Calculations on tetra-auricupride (AuCu) (+0.8% uniaxial strain along [110]) with HSEsol (remark: doubtful) yield a Fermi velocity averaged over the Fermi surface of 10.99 10⁵ m/s. With r²SCAN+rVV10, we obtain for SnSiC₂ (No. 25) (remark: doubtful) a Fermi velocity averaged over the Fermi surface of 6.537 10⁵ m/s.